DFT results

Ag$_2$HgSiTe$_4$ (space group I-4, No. 82), temperature: 600, carriers: holes, doping: 19 by r2SCAN => mobility of holes at 600 K by AMSET along the second-best axis 19 cm²/(V s), share of polar phonons in the pure crystal's scattering of holes at 600 K 92 %, rate at which polar phonons scatter holes in the pure crystal at 600 K 119.5 per ps, mobility with 10¹⁹ holes per cm³ at 600 K by AMSET 19 cm²/(V s), conductivity with 10¹⁹ holes per cm³ at 600 K by AMSET 30 S/cm, peak power factor with holes at 600 K by AMSET along the best axis 13.0 μW/(cm K²)